DFT results

harmonic transition-state theory on rev-vdW-DF2 run on CFO* dissociation to CO* + F* at the (0001) surface of ruthenium (remark: this method missed its lab check on barriers) finished: log₁₀ of the forward rate constant kf (s⁻¹) at 200 °C = 9.7, log₁₀ of the forward rate constant kf (s⁻¹) at 300 °C = 10.2, log₁₀ of the forward rate constant kf (s⁻¹) at 400 °C = 10.6, base-10 logarithm of the per-site reverse rate constant in s⁻¹ at 300 °C and unit coverages = -0.1
r²SCAN + SOC run on tetragonal Pt2Si (remark: not checked against measurements) finished: e-ph coupling constant = 0.281, a-axis transport EPC constant = 0.178, λtr along the c axis = 0.395, logarithmic mean phonon energy, ω_log = 11.6 meV
PBEsol on HSE06 geometries run on alpha-Al2O3 [R-3c, #167], nearest-neighbor N_O–H_i pair, charge -1, spin 1/2, about C1 symmetry, nucleus: O with 4 Al at 1.87 to 1.99 Å and 1 H at 2.04 Å, 2.04 Å from the atom with the most spin (remark: this charge is never the stable one) finished: ¹⁷O hyperfine coupling (Axx + Ayy + Azz)/3 = -37.6 MHz, ¹⁷O dipolar hyperfine coupling T (A∥ = a_iso + 2T) = -9.43 MHz, ¹⁷O quadrupolar coupling constant CQ = 2.07 MHz, ∫(ρ↑ − ρ↓) dV over the atom's Voronoi cell = 0.055 electrons
RPBE//r²SCAN+rVV10 run on Rh(111) whose terrace holds 4.0 F atoms per nm², etch step *RhF + *F → RhF2(g) (the Rh is an adatom, and takes F from the terrace), 0.99 nm² supercell (remark: not checked against measurements; its electronic state is in doubt; r2SCAN+rVV10's magnetism here may be an artefact; the saddle may be that of another motion) finished: activation energy Ea = 0.13 eV, reverse barrier from the adsorbed products = 0.32 eV
B3LYP-D4/C-PCM run on second transition state in the aqueous oxidation of the Ge-Si bond of GeH-Si at a corner of a ten-atom cage cut from silicon and capped with H, as on a (111) face, with Si elsewhere (a cluster model of SiGe) by HO2⁻, 3 further explicit waters, etchant at 1 mol/L, multistep oxidation; at this point: Ge-O forms, Ge-Si breaks and O-O breaks finished: distance between the central Ge and the leaving Si = 2.888 angstrom, imaginary frequency magnitude = 400 cm^-1, r(Ge–O, forming) = 2.680 angstrom, ∠(forming bond, bond to LG) = 36 degrees
RPBE on rescaled rev-vdW-DF2 geometries run on Si/Ti-terminated C54-TiSi2(131) with one Si atom 4.6 Å below the surface replaced by B, lattice parameters a < b < c (remark: the same calculation in rev-vdW-DF2 missed its lab check on pure metals) finished: B-on-Si defect formation energy E_f (chemical potentials: gas-phase BH3 − 3/2 H2 for B, elemental solid for Si) = 0.85 eV
r²SCAN + transition-state theory with a kT/h prefactor run on a Si dangling bond (backed by three Si) near the interface of HfSiO4 on Si(001), 0.5 Å into the Si from interface 2, the lower (001) face of Si against HfSiO4, total charge 0, reaction: Si• + H2 → Si-H + H (remark: one path at one site in one model; the released atom ends up bonded, not free; an end point may not be fully relaxed; more than one step, with one saddle converged; the same calculation in HSE06 missed its lab check) finished: log10 kf (kf in s⁻¹, ZPE-corrected) at 125 °C = 1.7, log10 kf (kf in s⁻¹, ZPE-corrected) at 400 °C = 6.5
transition-state theory on optB88-vdW//r²SCAN+rVV10 run on a-SiO2 (4.1 OH/nm²), tris(dimethylamino)(methyl)silane adsorbed, surface cell area 1.45 nm² (remark: not checked against measurements; one patch of a glass that a learned potential made; the slab has a lower form) finished: Arrhenius activation energy Ea,des for desorption of the intact molecule, T = 250 °C = 1.37 eV, log10 of the molecular desorption rate constant in s⁻¹ at 150 °C = 4.1, log10 of the molecular desorption rate constant in s⁻¹ at 250 °C = 7.2, log10 of the molecular desorption rate constant in s⁻¹ at 350 °C = 9.3, log10 of the molecular desorption rate constant in s⁻¹ at 450 °C = 10.8
PBEsol at r²SCAN's lattice run on 4H-SiC [P63mc, #186], nearest-neighbor B_Si–F_C pair, polytype 4H, total charge Q = 0, local symmetry Cs finished: mean B–C distance (defect B to 3 C neighbours) = 1.642 angstrom, fluorine–silicon bond distance in the defect center = 1.661 angstrom
DFT (PBEsol) run on (0001) face of beta-Si3N4 carrying 6.0 NH2 sites and 6.0 NH sites per nm², band of the antisymmetric Mo-F stretch of F bonded to Mo (2 modes per cell) at the reacting site after the step N-MoF5* + N2H4 → N-MoF4(NHNH2)* + HF (earlier: MoF6 binds at N-H and loses F as HF; one surface proton had also moved), 1.5 nm² surface cell (remark: not checked against measurements; the product may have lower forms; less sure, as it couples to atoms that were held; rough, from few k-points) finished: per-cell infrared absorption intensity summed over x and y in the surface plane = 380 km/mol
PBEsol + Boltzmann transport with a constant mean free path run on orthorhombic ZrTi2O [Cmmm, #65], r2SCAN-relaxed structure, c < a < b (remark: not checked against measurements) finished: orbital contribution to the transverse MR ratio (3-axis avg., B·λ = 100 T·nm) = 1.7 %, orbital contribution to the transverse MR ratio (3-axis avg., B·λ = 1000 T·nm) = 38 %, longitudinal Lorentz-force magnetoresistance Δρ/ρ0 (three-axis mean, B × mean free path = 100 T nm) = 0.81 %, longitudinal Lorentz-force magnetoresistance Δρ/ρ0 (three-axis mean, B × mean free path = 1000 T nm) = 16 %
B2GP-PLYP-D3(BJ)//ωB97X-D3(BJ) run on gaseous B(vinyl)2, name: divinylboron (remark: not checked against measurements; spin-contaminated) finished: vertical ionisation energy (VIE) = 6.20 eV, AIE = 6.13 eV, EA_vert = 0.24 eV, electron affinity (adiabatic) = 0.52 eV
r2SCAN meta-GGA run on amorphous In-Ga-Zn oxide (In:Ga:Zn = 3:1:2), O atom (bonded to 1 In and 2 Ga; 2.86 Å from the defect) at an O vacancy holding one H (charge +1; as H on metal; the missing O was bonded to 1 In, 1 Ga and 2 Zn; nearest metals Zn at 2.0 Å, Zn at 2.0 Å, In at 2.5 Å, Ga at 2.9 Å and Ga at 3.2 Å) (remark: not checked against measurements; a learned potential made the glass; without the cell's charged background, about 0.2 eV higher per unit of positive charge; with the core hole its sign may differ) finished: O 1s XPS binding energy shift (initial-state approximation) referenced to the mean of all O sites in the defect-free film = 0.29 eV, O 1s binding energy shift in the initial-state approximation, relative to the same atom without the defect = 0.19 eV
r2SCAN meta-GGA run on non-crystalline In-Zn oxide of metal composition In:Zn = 2:1, In atom (bonded to 4 O; 3.65 Å from the defect) at interstitial H (charge -1; as H on metal; nearest metals In at 1.8 Å, In at 1.9 Å, Zn at 2.9 Å, In at 3.0 Å and Zn at 3.4 Å) (remark: not checked against measurements; a learned potential made the glass; usually not the lowest form at this charge; without the cell's charged background, about 0.2 eV higher per unit of positive charge; with the core hole its sign may differ) finished: In 1s XPS binding energy shift (initial-state approximation) referenced to the mean of all In sites in the defect-free film = 0.37 eV, In 1s binding energy shift in the initial-state approximation, relative to the same atom without the defect = -0.01 eV
LAK on r²SCAN geometries run on non-crystalline In-Ga oxide of metal composition In:Ga = 1:2, O atom (neighbours Ga at 1.86 Å (which has 4 O), Ga at 1.86 Å (3 O), Ga at 1.95 Å (5 O); 2.84 Å from the defect) at an O vacancy (charge +1; the missing O was bonded to 3 Ga; nearest metals Ga at 1.9 Å, Ga at 2.0 Å, Ga at 2.5 Å, In at 3.2 Å and Ga at 3.3 Å) (remark: a learned potential made the glass; it may ionize in a larger cell; this form is never the stable one in HSE06) finished: Ns↑ − Ns↓ in the atom's PAW sphere = 0.007 electrons, atomic p spin population (PAW sphere) = 0.039 electrons
RPBE run on cubic Al3Zr [Pm-3m, #221] (remark: not checked against measurements) finished: E_f(Schottky) per formula unit, defects at infinite separation = 2.21 eV, formation energy of a well-separated antisite pair = 2.22 eV, E_f(V_Al + Al_i) at infinite separation = 3.75 eV, E_f(V_Zr + Zr_i) at infinite separation = 3.73 eV